Calculated properties

crystal & symmetry & functional & largest spin moment within a sphere [μB] & best other order less best altermagnet [meV per magnetic atom] \\
\hline
Cu2Cr3NbS8 & P222_1 & DFT (r2SCAN) & 2.75 & -15 \\